First-principles data

C2/m CuAl(001) on Fd-3m Si(100); r2SCAN+rVV10; shortest distance across: 2.23 Å; interface dipole: -0.0821 eV
I4/mcm Hf₂Ge(112)/Pmc2₁ AlGaN₂(010) [wurtzite (10-10)]; r2SCAN+rVV10 (remark: this method failed a lab check: work of separation); work of separation: 3.25 J/m²